When a sheet of ScSbS3 is calculated with PBEsol, the calculated energy gap is 1.35 eV.